Simulation summary

BeAlAsPo in R3m (temperature: 300) was studied in DFT-HSE06, where its κph at 300 K along the most thermally conductive direction, from the BTE at the HSE06 level equals 55.49 W m-1 K-1, its average lattice thermal conductivity without isotope scattering at 300 K from the Boltzmann transport equation using HSE06 equals 49.28 W m-1 K-1, its four-phonon scattering rate normalized to the total rate for heat-carrying phonons at 300 K (BTE at the HSE06 level) equals 11.0 %, its phonon MFP at 50% of cumulative κL at 300 K from the HSE06 Boltzmann transport equation equals 208.6 nm, its lattice thermal conductivity along the a axis at 300 K from the Boltzmann transport equation with HSE06 equals 55.49 W m-1 K-1 and its bb component of the lattice thermal conductivity tensor at 300 K (BTE with HSE06 force constants) equals 55.49 W m-1 K-1.
B4As3P in I-42m, tetragonal (temperature: 300) was studied in DFT-HSE06, where its κph at 300 K along the most thermally conductive direction, from the BTE at the HSE06 level equals 370.30 W m-1 K-1, its average lattice thermal conductivity without isotope scattering at 300 K from the Boltzmann transport equation using HSE06 equals 379.71 W m-1 K-1, its four-phonon scattering rate normalized to the total rate for heat-carrying phonons at 300 K (BTE at the HSE06 level) equals 6.0 %, its phonon MFP at 50% of cumulative κL at 300 K from the HSE06 Boltzmann transport equation equals 649.2 nm, its lattice thermal conductivity along the a axis at 300 K from the Boltzmann transport equation with HSE06 equals 370.30 W m-1 K-1 and its bb component of the lattice thermal conductivity tensor at 300 K (BTE with HSE06 force constants) equals 370.30 W m-1 K-1.
Ni2SiO4 in Fd-3m, cubic (temperature: 300, grain: 20) was studied in DFT-HSE06 (remark: without scattering by spins), where its κph at 300 K along the most thermally conductive direction, from the BTE at the HSE06 level equals 25.94 W m-1 K-1, its average lattice thermal conductivity without isotope scattering at 300 K from the Boltzmann transport equation using HSE06 equals 26.57 W m-1 K-1, its lattice thermal conductivity along the a axis at 300 K from the Boltzmann transport equation with HSE06 equals 25.94 W m-1 K-1, its bb component of the lattice thermal conductivity tensor at 300 K (BTE with HSE06 force constants) equals 25.94 W m-1 K-1 and its κL along c at 300 K (HSE06, phonon BTE) equals 25.94 W m-1 K-1.
Within DFT-HSE06, delafossite AlCuO2 in R-3m, rhombohedral (temperature: 300) is found to have a κph at 300 K along the most thermally conductive direction, from the BTE at the HSE06 level of 76.04 W m-1 K-1, an average lattice thermal conductivity without isotope scattering at 300 K from the Boltzmann transport equation using HSE06 of 61.81 W m-1 K-1, a four-phonon scattering rate normalized to the total rate for heat-carrying phonons at 300 K (BTE at the HSE06 level) of 9.2 %, a phonon MFP at 50% of cumulative κL at 300 K from the HSE06 Boltzmann transport equation of 89.5 nm, a lattice thermal conductivity along the a axis at 300 K from the Boltzmann transport equation with HSE06 of 53.08 W m-1 K-1 and a bb component of the lattice thermal conductivity tensor at 300 K (BTE with HSE06 force constants) of 53.08 W m-1 K-1. As measured, it has a thermal conductivity of 3.5 W/(m K) (delafossite, 298 K, bulk material).
Within DFT-HSE06, La2TiO5 in Pnma is found to have a κph at 300 K along the most thermally conductive direction, from the BTE at the HSE06 level of 5.15 W m-1 K-1.
Within DFT-HSE06, Sn2Ge3PI in Fdd2, orthorhombic (temperature: 300) (remark: k-mesh untested) is found to have a κph at 300 K along the most thermally conductive direction, from the BTE at the HSE06 level of 1.42 W m-1 K-1, an average lattice thermal conductivity without isotope scattering at 300 K from the Boltzmann transport equation using HSE06 of 1.15 W m-1 K-1, a lattice thermal conductivity along the a axis at 300 K from the Boltzmann transport equation with HSE06 of 1.42 W m-1 K-1, a bb component of the lattice thermal conductivity tensor at 300 K (BTE with HSE06 force constants) of 1.19 W m-1 K-1 and a κL along c at 300 K (HSE06, phonon BTE) of 0.78 W m-1 K-1.
Within DFT-HSE06, WLu2O6 in P2/c, monoclinic (temperature: 300) is found to have a κph at 300 K along the most thermally conductive direction, from the BTE at the HSE06 level of 5.20 W m-1 K-1, an average lattice thermal conductivity without isotope scattering at 300 K from the Boltzmann transport equation using HSE06 of 4.60 W m-1 K-1, a four-phonon scattering rate normalized to the total rate for heat-carrying phonons at 300 K (BTE at the HSE06 level) of 4.8 %, a phonon MFP at 50% of cumulative κL at 300 K from the HSE06 Boltzmann transport equation of 48.8 nm, a lattice thermal conductivity along the a axis at 300 K from the Boltzmann transport equation with HSE06 of 4.43 W m-1 K-1 and a bb component of the lattice thermal conductivity tensor at 300 K (BTE with HSE06 force constants) of 5.20 W m-1 K-1.
Within DFT-HSE06, VMgO2 in R-3m, rhombohedral (temperature: 300) (remark: without scattering by spins) is found to have a κph at 300 K along the most thermally conductive direction, from the BTE at the HSE06 level of 38.09 W m-1 K-1, an average lattice thermal conductivity without isotope scattering at 300 K from the Boltzmann transport equation using HSE06 of 36.61 W m-1 K-1, a lattice thermal conductivity along the a axis at 300 K from the Boltzmann transport equation with HSE06 of 38.09 W m-1 K-1, a bb component of the lattice thermal conductivity tensor at 300 K (BTE with HSE06 force constants) of 38.09 W m-1 K-1 and a κL along c at 300 K (HSE06, phonon BTE) of 28.67 W m-1 K-1.
Within DFT-HSE06, HfSnO4 in Cmmm (temperature: 300) is found to have a κph at 300 K along the most thermally conductive direction, from the BTE at the HSE06 level of 47.73 W m-1 K-1, an average lattice thermal conductivity without isotope scattering at 300 K from the Boltzmann transport equation using HSE06 of 34.33 W m-1 K-1, a four-phonon scattering rate normalized to the total rate for heat-carrying phonons at 300 K (BTE at the HSE06 level) of 3.4 %, a phonon MFP at 50% of cumulative κL at 300 K from the HSE06 Boltzmann transport equation of 77.6 nm, a lattice thermal conductivity along the a axis at 300 K from the Boltzmann transport equation with HSE06 of 25.38 W m-1 K-1 and a bb component of the lattice thermal conductivity tensor at 300 K (BTE with HSE06 force constants) of 27.98 W m-1 K-1.
sanmartinite (WZnO4) was studied in DFT-HSE06, where its κph at 300 K along the most thermally conductive direction, from the BTE at the HSE06 level equals 5.54 W m-1 K-1.
scheelite VLuO4 (temperature: 300) was studied in DFT-HSE06, where its κph at 300 K along the most thermally conductive direction, from the BTE at the HSE06 level equals 6.04 W m-1 K-1, its average lattice thermal conductivity without isotope scattering at 300 K from the Boltzmann transport equation using HSE06 equals 5.55 W m-1 K-1, its four-phonon scattering rate normalized to the total rate for heat-carrying phonons at 300 K (BTE at the HSE06 level) equals 3.7 %, its phonon MFP at 50% of cumulative κL at 300 K from the HSE06 Boltzmann transport equation equals 27.8 nm, its lattice thermal conductivity along the a axis at 300 K from the Boltzmann transport equation with HSE06 equals 6.04 W m-1 K-1 and its bb component of the lattice thermal conductivity tensor at 300 K (BTE with HSE06 force constants) equals 6.04 W m-1 K-1. As measured, VLuO4 (zircon type, I41/amd) has a thermal conductivity of 7.96 W/(m K) (along a).
Mg2GeO4 in Fd-3m, cubic (temperature: 300) was studied in DFT-HSE06, where its κph at 300 K along the most thermally conductive direction, from the BTE at the HSE06 level equals 31.52 W m-1 K-1, its average lattice thermal conductivity without isotope scattering at 300 K from the Boltzmann transport equation using HSE06 equals 32.73 W m-1 K-1, its four-phonon scattering rate normalized to the total rate for heat-carrying phonons at 300 K (BTE at the HSE06 level) equals 2.5 %, its phonon MFP at 50% of cumulative κL at 300 K from the HSE06 Boltzmann transport equation equals 115.4 nm, its lattice thermal conductivity along the a axis at 300 K from the Boltzmann transport equation with HSE06 equals 31.52 W m-1 K-1 and its bb component of the lattice thermal conductivity tensor at 300 K (BTE with HSE06 force constants) equals 31.52 W m-1 K-1.
delafossite CuRhO2 in R-3m (temperature: 300) was studied in DFT-HSE06, where its κph at 300 K along the most thermally conductive direction, from the BTE at the HSE06 level equals 117.38 W m-1 K-1, its average lattice thermal conductivity without isotope scattering at 300 K from the Boltzmann transport equation using HSE06 equals 116.32 W m-1 K-1, its four-phonon scattering rate normalized to the total rate for heat-carrying phonons at 300 K (BTE at the HSE06 level) equals 12.4 %, its phonon MFP at 50% of cumulative κL at 300 K from the HSE06 Boltzmann transport equation equals 149.6 nm, its lattice thermal conductivity along the a axis at 300 K from the Boltzmann transport equation with HSE06 equals 117.38 W m-1 K-1 and its bb component of the lattice thermal conductivity tensor at 300 K (BTE with HSE06 force constants) equals 117.38 W m-1 K-1.
VAl3O7 in R3m, rhombohedral (temperature: 300) was studied in DFT-HSE06, where its κph at 300 K along the most thermally conductive direction, from the BTE at the HSE06 level equals 9.62 W m-1 K-1, its average lattice thermal conductivity without isotope scattering at 300 K from the Boltzmann transport equation using HSE06 equals 9.55 W m-1 K-1, its four-phonon scattering rate normalized to the total rate for heat-carrying phonons at 300 K (BTE at the HSE06 level) equals 17.5 %, its phonon MFP at 50% of cumulative κL at 300 K from the HSE06 Boltzmann transport equation equals 34.7 nm, its lattice thermal conductivity along the a axis at 300 K from the Boltzmann transport equation with HSE06 equals 9.51 W m-1 K-1 and its bb component of the lattice thermal conductivity tensor at 300 K (BTE with HSE06 force constants) equals 9.51 W m-1 K-1.
MgCu2SiSe2S2 in C2, monoclinic was studied in DFT-HSE06, where its κph at 300 K along the most thermally conductive direction, from the BTE at the HSE06 level equals 4.49 W m-1 K-1.
LuCuO2 in R-3m (temperature: 300) was studied in DFT-HSE06, where its κph at 300 K along the most thermally conductive direction, from the BTE at the HSE06 level equals 34.37 W m-1 K-1, its average lattice thermal conductivity without isotope scattering at 300 K from the Boltzmann transport equation using HSE06 equals 27.40 W m-1 K-1, its four-phonon scattering rate normalized to the total rate for heat-carrying phonons at 300 K (BTE at the HSE06 level) equals 9.5 %, its phonon MFP at 50% of cumulative κL at 300 K from the HSE06 Boltzmann transport equation equals 224.8 nm, its lattice thermal conductivity along the a axis at 300 K from the Boltzmann transport equation with HSE06 equals 23.44 W m-1 K-1 and its bb component of the lattice thermal conductivity tensor at 300 K (BTE with HSE06 force constants) equals 23.44 W m-1 K-1.
Within DFT-HSE06, GaAuO2 in R-3m, rhombohedral (temperature: 300) is found to have a κph at 300 K along the most thermally conductive direction, from the BTE at the HSE06 level of 30.74 W m-1 K-1, an average lattice thermal conductivity without isotope scattering at 300 K from the Boltzmann transport equation using HSE06 of 23.57 W m-1 K-1, a four-phonon scattering rate normalized to the total rate for heat-carrying phonons at 300 K (BTE at the HSE06 level) of 13.0 %, a phonon MFP at 50% of cumulative κL at 300 K from the HSE06 Boltzmann transport equation of 72.5 nm, a lattice thermal conductivity along the a axis at 300 K from the Boltzmann transport equation with HSE06 of 19.83 W m-1 K-1 and a bb component of the lattice thermal conductivity tensor at 300 K (BTE with HSE06 force constants) of 19.83 W m-1 K-1.
Within DFT-HSE06, YCo3O6 in Cmcm (temperature: 300) is found to have a κph at 300 K along the most thermally conductive direction, from the BTE at the HSE06 level of 55.63 W m-1 K-1, an average lattice thermal conductivity without isotope scattering at 300 K from the Boltzmann transport equation using HSE06 of 41.09 W m-1 K-1, a four-phonon scattering rate normalized to the total rate for heat-carrying phonons at 300 K (BTE at the HSE06 level) of 2.7 %, a phonon MFP at 50% of cumulative κL at 300 K from the HSE06 Boltzmann transport equation of 54.3 nm, a lattice thermal conductivity along the a axis at 300 K from the Boltzmann transport equation with HSE06 of 48.08 W m-1 K-1 and a bb component of the lattice thermal conductivity tensor at 300 K (BTE with HSE06 force constants) of 55.63 W m-1 K-1.
Within DFT-HSE06, TlPbCuSiO4 in P21/c (temperature: 300) is found to have a κph at 300 K along the most thermally conductive direction, from the BTE at the HSE06 level of 0.71 W m-1 K-1, an average lattice thermal conductivity without isotope scattering at 300 K from the Boltzmann transport equation using HSE06 of 0.50 W m-1 K-1, a four-phonon scattering rate normalized to the total rate for heat-carrying phonons at 300 K (BTE at the HSE06 level) of 28.2 %, a phonon MFP at 50% of cumulative κL at 300 K from the HSE06 Boltzmann transport equation of 8.2 nm, a lattice thermal conductivity along the a axis at 300 K from the Boltzmann transport equation with HSE06 of 0.57 W m-1 K-1 and a bb component of the lattice thermal conductivity tensor at 300 K (BTE with HSE06 force constants) of 0.49 W m-1 K-1.
AlLiSi7As2 in P3m1, trigonal (temperature: 300) was studied in DFT-HSE06, where its κph at 300 K along the most thermally conductive direction, from the BTE at the HSE06 level equals 40.31 W m-1 K-1, its average lattice thermal conductivity without isotope scattering at 300 K from the Boltzmann transport equation using HSE06 equals 29.05 W m-1 K-1, its four-phonon scattering rate normalized to the total rate for heat-carrying phonons at 300 K (BTE at the HSE06 level) equals 8.8 %, its phonon MFP at 50% of cumulative κL at 300 K from the HSE06 Boltzmann transport equation equals 94.3 nm, its lattice thermal conductivity along the a axis at 300 K from the Boltzmann transport equation with HSE06 equals 40.31 W m-1 K-1 and its bb component of the lattice thermal conductivity tensor at 300 K (BTE with HSE06 force constants) equals 40.31 W m-1 K-1.
Within DFT-HSE06, coloradoite (HgTe) (temperature: 300) (remark: without scattering by electrons) is found to have a κph at 300 K along the most thermally conductive direction, from the BTE at the HSE06 level of 2.45 W m-1 K-1, an average lattice thermal conductivity without isotope scattering at 300 K from the Boltzmann transport equation using HSE06 of 2.46 W m-1 K-1, a lattice thermal conductivity along the a axis at 300 K from the Boltzmann transport equation with HSE06 of 2.45 W m-1 K-1, a bb component of the lattice thermal conductivity tensor at 300 K (BTE with HSE06 force constants) of 2.45 W m-1 K-1 and a κL along c at 300 K (HSE06, phonon BTE) of 2.45 W m-1 K-1. In experiments on HgTe (F-43m), the thermal conductivity is 2 W/(m K) (298 K, undoped).
Within DFT-HSE06, cristobalite-type BAsO4 in I-4 (temperature: 300) is found to have a κph at 300 K along the most thermally conductive direction, from the BTE at the HSE06 level of 45.64 W m-1 K-1, an average lattice thermal conductivity without isotope scattering at 300 K from the Boltzmann transport equation using HSE06 of 42.31 W m-1 K-1, a four-phonon scattering rate normalized to the total rate for heat-carrying phonons at 300 K (BTE at the HSE06 level) of 13.7 %, a phonon MFP at 50% of cumulative κL at 300 K from the HSE06 Boltzmann transport equation of 79.6 nm, a lattice thermal conductivity along the a axis at 300 K from the Boltzmann transport equation with HSE06 of 45.64 W m-1 K-1 and a bb component of the lattice thermal conductivity tensor at 300 K (BTE with HSE06 force constants) of 45.64 W m-1 K-1.
Be2CuBS4 in I-4, tetragonal (temperature: 300) was studied in DFT-HSE06, where its κph at 300 K along the most thermally conductive direction, from the BTE at the HSE06 level equals 24.43 W m-1 K-1, its average lattice thermal conductivity without isotope scattering at 300 K from the Boltzmann transport equation using HSE06 equals 23.56 W m-1 K-1, its four-phonon scattering rate normalized to the total rate for heat-carrying phonons at 300 K (BTE at the HSE06 level) equals 5.2 %, its phonon MFP at 50% of cumulative κL at 300 K from the HSE06 Boltzmann transport equation equals 488.0 nm, its lattice thermal conductivity along the a axis at 300 K from the Boltzmann transport equation with HSE06 equals 24.43 W m-1 K-1 and its bb component of the lattice thermal conductivity tensor at 300 K (BTE with HSE06 force constants) equals 24.43 W m-1 K-1.
Nb2SiTe4 in P-1, triclinic (temperature: 300) was studied in HSE06+D3 (remark: k-mesh untested), where its κph at 300 K along the most thermally conductive direction, from the BTE at the HSE06 level equals 18.64 W m-1 K-1, its average lattice thermal conductivity without isotope scattering at 300 K from the Boltzmann transport equation using HSE06 equals 13.44 W m-1 K-1, its lattice thermal conductivity along the a axis at 300 K from the Boltzmann transport equation with HSE06 equals 4.66 W m-1 K-1, its bb component of the lattice thermal conductivity tensor at 300 K (BTE with HSE06 force constants) equals 17.13 W m-1 K-1 and its κL along c at 300 K (HSE06, phonon BTE) equals 18.64 W m-1 K-1.